the gas-phase dissociation Mo(CO)4(NMe3)⁺ (rearranged) → Mo(CO)3(NMe3)⁺ + CO | ωB97M-V//ωB97X-D3(BJ) (remark: not checked against measurements; far from the other functionals) | E_diss at 0 K 1.22 eV
gaseous W(CO)4(SMe2)⁺, doublet, cation of: tetracarbonyl(dimethyl sulfide)tungsten | ωB97X-D3(BJ) | maximum bond angle θ(C-W-S) 135 deg
an isolated pair of neutral Na and P atoms, lowest electronic state found, classical scattering by the repulsive part of the potential, P striking Na at rest, by laboratory energy | scalar-relativistic r²SCAN (remark: not checked against measurements) | −(1/N)(dE/dx)_n at E = 235 eV 275 eV Å² | −(1/N)(dE/dx)_n at E = 704 eV 462 eV Å² | −(1/N)(dE/dx)_n at E = 2347 eV 680 eV Å² | −(1/N)(dE/dx)_n at E = 7042 eV 805 eV Å²
α-cristobalite SiO2(101) with 4.9 single silanols per nm², reaction In-O-H* + Hf(NMe2)4 → In-O-Hf(NMe2)3* + HNMe2 (next cycle's ligand exchange; following O-H* + InMe3 → O-InMe2* + CH4 and then O-InMe2* + H2O → O-InMe(OH)* + CH4 and then O-InMe(OH)* + H2O → O-In(OH)2* + CH4; the grafted In is bonded to one O and one OH of the surface), 1.63 nm² cell | HSE06-D3(BJ)//r²SCAN+rVV10 (remark: r2SCAN+rVV10 missed its lab check on barriers; a barrierless path may exist; a lower path may exist) | ΔE‡ (from the adsorbed state) 0.48 eV | TS energy vs. separated reactants -1.73 eV | energy barrier of the reverse surface reaction, from adsorbed products 1.09 eV | max(Ej − Ei) over all states i and later states j of the reaction path, including the desorbed state 1.41 eV
bare anatase TiO2(101), ligand transfer O* + Hhfac → O-H* + hfac*, which hands hfac to a top Ti atom (originally bonded to 5 O), 1.55 nm² cell | RPBE//r²SCAN+rVV10 (remark: not checked against measurements) | barrier height measured from the adsorbed state 0.12 eV | ETS relative to the separated reactants 0.58 eV | activation barrier in the reverse direction 0.01 eV | overall energy barrier (largest energy rise from any state to any later state) 0.58 eV
TiN (100), bare, bis(tert-butylimido)bis(dimethylamido)molybdenum adsorbed on a full inhibitor layer of pyridine (bound by pyridine → C5H4N* + ½ H2; 4.5 per nm²), less one molecule per cell,, 1.78 nm² periodic slab model | rev-vdW-DF2//r²SCAN+rVV10 (remark: not checked against measurements) | energy change on adsorption of the intact molecule (negative if bound) -0.62 eV
the third intermediate in the aqueous cleavage of the Si-O bond of SiF3-OSi(OH)3 (a cluster model of SiO2) by water (helped by HF), 3 further explicit waters, etchant at 1 mol/L, associative path; at this point: adduct | B3LYP-D4/C-PCM | Si–O distance to the leaving group 1.854 Å
bare Ru(0001), reaction Hf(OtBu)4 → C16H35HfO4* + H* (by C-H scission; Hf(OtBu)4 = tetrakis(tert-butoxo)hafnium) at a full inhibitor layer of (dimethylamino)trimethylsilane (bound by SiMe3(NMe2) → SiC5H14N* + ½ H2; 1.9 per nm²), 1.57 nm² cell, gas at 10 Pa | transition-state theory on r²SCAN+rVV10 (remark: not checked against measurements; an unconfirmed saddle; assumes that the H is carried off; the inhibitors move aside, over an unknown barrier; with estimated vibrations) | log10 of net reaction events per site per second at 150 °C, disregarding competing reactions -9.5 | log10 of net reaction events per site per second at 250 °C, disregarding competing reactions -8.8 | log10 of net reaction events per site per second at 350 °C, disregarding competing reactions -8.3
Σ53 (720)[001] symmetric tilt grain boundary in fcc Ir | DFT (r2SCAN) (remark: this method missed its lab check) | specific grain boundary energy 1.99 J m-2 | V_exc per unit area 0.43 Å
gas-phase ligand exchange MoH2Cp2 + Al(CH3)3 → MoH2(CH3)Cp + Al(CH3)2Cp | ωB97M-V//ωB97X-D3(BJ) (remark: not checked against measurements) | reaction enthalpy ΔHr (298 K) 237.8 kJ/mol | ΔGr at 1 bar and 100 °C 220.5 kJ/mol | ΔGr at 1 bar and 200 °C 215.4 kJ/mol | ΔGr at 1 bar and 300 °C 210.2 kJ/mol | ΔGr at 1 bar and 400 °C 204.9 kJ/mol
the reaction Al(C2H5)2* + RhF6* → Al(C2H5)2F* + RhF5* on Al/Rh-terminated RhAl(110) | RPBE//rev-vdW-DF2 (remark: this method puts whole depositions too far uphill) | ΔE_rxn (species adsorbed separately) -3.95 eV
gaseous RhOBr2, name: dibromooxorhodium | ωB97M-V//ωB97X-D3(BJ) | GS spin multiplicity 2
amorphous Si₂N₂O functionalized with NH₂ at 1.7/nm², OH at 3.4/nm² and NH at 3.4/nm², reaction N-H* + Ru(EtCp)2 → N-Ru(EtCp)* + EtCpH (Ru(EtCp)2 = bis(ethylcyclopentadienyl)ruthenium), surface cell area 1.18 nm², p = 10 Pa | transition-state theory on r²SCAN+rVV10 (remark: this method missed its lab check on sticking probabilities; its edge-sharing tetrahedra may be unusually reactive; one patch of a glass that a learned potential made; the slab has a lower form; with estimated vibrations) | Arrhenius activation energy at 250 °C, relative to the adsorbed state 2.09 eV | log10 of the forward prefactor in s⁻¹ at 250 °C, with the adsorbed state as the initial state 12.0 | log10 of the rate constant from the adsorbed state in s⁻¹ at 250 °C -8.1 | lg(k_rev/s⁻¹), T = 250 °C 8.5 | log10 of the reaction probability at 250 °C -19.2
amorphous HfO₂ with 6.7 OH/nm², reaction O-H* + AlMe2(OiPr) → O-AlMe(OiPr)* + CH4 (AlMe2(OiPr) = isopropoxodimethylaluminium), 1.19 nm² periodic slab model | optB88-vdW//r²SCAN+rVV10 (remark: not checked against measurements; one patch of a glass that a learned potential made) | ΔE, separated reactants → adsorbed products -3.44 eV | net reaction energy with reactants and products at infinite separation -3.11 eV | annealed-surface reaction energy, separated reactants to separated products -3.41 eV | product desorption energy 0.33 eV
4H-SiC, silicon-site nickel, 4H polytype, charge +1, spin 1/2, on the hexagonal site of Si, about Cs symmetry, nucleus: Si with 4 C at 1.87 to 1.89 Å, 3.13 Å from the atom with the most spin, mean of 2 alike | r²SCAN on HSE06 geometries | spin density integrated over the atom's Voronoi cell 0.014 electrons
O vacancy in the vicinity of the a-In₃GaZn₂O₈/a-Al₂O₃ interface, at a depth of 1.4 Å in amorphous Al₂O₃ from interface 2, 3-fold coordinated by Al, EF = E_VBM of a-In₃GaZn₂O₈, relative to molecular O₂ | HISS (remark: one site in one model; includes a wider rearrangement of the stack; not checked against measurements) | formation energy of the defect with charge q = 0 6.44 eV